vanadium tungsten cobalt silicide VWCo2Si2 (Pmc21, no. 26), (010) surface, 13.6 Å slab by PET-OMat-S (machine-learned potential) -> surface energy 2.76 J/m2
HfVO4 (I41md), (110) surface, 4.7 Å film by r2SCAN (remark: doubtful: it includes the strain energy of another functional's geometry) -> surface energy 1.08 J/m2
Pd-Au compound Pd2Au (Cmcm, no. 63), (001) surface, 5.9 Å slab by PBEsol -> surface energy 1.72 J/m2
211 MAX phase Nb2AlC, (11-20) surface, 7.8 Å slab by PBE -> surface energy 2.60 J/m2
pyrite-type SnO2, (001) surface, 5.1 Å slab by PBE+D3 -> surface energy 1.57 J/m2
cuprite-type Ag2O, (111) surface, 11.1 Å slab by PBE -> surface energy 0.48 J/m2
barium sulfide Ba2S3 (I41md, no. 109), (110) surface, 6.5 Å slab by PET-MAD-S 1.6+D3(BJ) (machine-learned potential) -> surface energy 0.66 J/m2
CuNbO3 (R-3c), (11-20) surface, 5.1 Å film by PBEsol -> surface energy 0.76 J/m2
orthorhombic NiGe (Pnma), (100) surface, 5.3 Å film by PET-OMat-S (machine-learned potential) -> surface energy 1.52 J/m2
Ru-Rh-Co-Al compound Ru3RhCo2Al6 (P2/m, no. 10), (100) surface, 12.4 Å slab by MACE-MPA-0 (machine-learned potential) -> surface energy 2.36 J/m2
C1 N3 Nb2 V2 (Imm2, no. 44), (100) surface, 5.7 Å slab by PBEsol -> surface energy 3.12 J/m2
chromium tungsten boride CrWB2 (Amm2, no. 38), (010) surface, 4.5 Å slab by SevenNet-l3i5 (machine-learned potential) -> surface energy 3.54 J/m2
La1 O1 S1 (Cmce, no. 64), (110) surface, 5.4 Å slab by LDA (remark: doubtful: it includes the strain energy of another functional's geometry) -> surface energy 1.18 J/m2
bcc Fe (Im-3m, no. 229), (111) surface, 7.2 Å slab by LDA (remark: doubtful: it includes the strain energy of another functional's geometry) -> surface energy 3.47 J/m2; vs observed: Fe (bcc, Im-3m): mean surface energy = 2.1 J/m²
Ca-Bi compound CaBi2 (Cmcm, no. 63), (001) surface, 9.0 Å slab by PET-MAD-S 1.6 (machine-learned potential) -> surface energy 0.50 J/m2
wolframite-type ScTaO4 (P2/c), (010) surface, 11.4 Å film by PBE (remark: doubtful: it includes the strain energy of another functional's geometry) -> surface energy 0.81 J/m2
dhcp Co (P63/mmc), (0001) surface, 4.0 Å film by MACE-MPA-0 (machine-learned potential) -> surface energy 2.22 J/m2; vs observed: Co (Fm-3m): mean surface energy = 2.282 J/m² (high temperature, near melting point)
Ga5P3As2 (R3m), (11-20) surface, 4.0 Å film by PET-OMAD-S+D3(BJ) (machine-learned potential) -> surface energy 0.91 J/m2
HgZnSeTe (R3m), (11-20) surface, 6.5 Å film by PBE+D3 (remark: doubtful: it includes the strain energy of another functional's geometry) -> surface energy 0.38 J/m2
Zr-Zn compound Zr2Zn (I4/mmm, no. 139), (100) surface, 4.9 Å slab by PET-MAD-S 1.6 (machine-learned potential) -> surface energy 1.87 J/m2
platinum palladium silicide PtPdSi2 (Pmn21, no. 31), (100) surface, 3.5 Å slab by PBEsol -> surface energy 1.43 J/m2
Mn-Fe-Ni compound MnFeNi (I4mm, no. 107), (110) surface, 6.9 Å slab by MACE-MPA-0 (machine-learned potential) -> surface energy 2.31 J/m2
θ-Al2O3 (C2/m, no. 12), (100) surface, 11.6 Å slab by LDA (remark: doubtful: it includes the strain energy of another functional's geometry) -> surface energy 1.18 J/m2; vs observed: Al2O3 (phase not stated): mean surface energy = 0.905 J/m² (face)
hafnium zirconium titanium nitride HfZr2Ti2N5 (I4/mmm, no. 139), (110) surface, 4.5 Å slab by PBE -> surface energy 1.35 J/m2
Ge1 N4 Si2 (P21/m, no. 11), (010) surface, 5.9 Å slab by MACE-MPA-0 (machine-learned potential) -> surface energy 2.20 J/m2
tantalum germanide TaGe2 (P6222, no. 180), (0001) surface, 9.0 Å slab by PBEsol -> surface energy 2.06 J/m2
Se1 Sn1 Te1 Zn1 (R3m, no. 160), (11-20) surface, 4.1 Å slab by PBEsol -> surface energy 0.12 J/m2
C3 Ge2 Si4 Sn1 (R3m, no. 160), (11-20) surface, 7.0 Å slab by PBE -> surface energy 0.78 J/m2
gamma′-TaCo3, (111) surface, 6.2 Å slab by WC (remark: doubtful: it includes the strain energy of another functional's geometry) -> surface energy 3.08 J/m2
InGaAsSb (P3m1), (11-20) surface, 6.4 Å film by PBE+D3 (remark: doubtful: it includes the strain energy of another functional's geometry) -> surface energy 0.45 J/m2
ferroelectric orthorhombic HfO2, (100) surface, 5.3 Å slab by SevenNet-l3i5 (machine-learned potential) -> surface energy 1.04 J/m2
TlGaTe2 (I4/mcm), (101) surface, 7.9 Å film by PBEsol -> surface energy 0.38 J/m2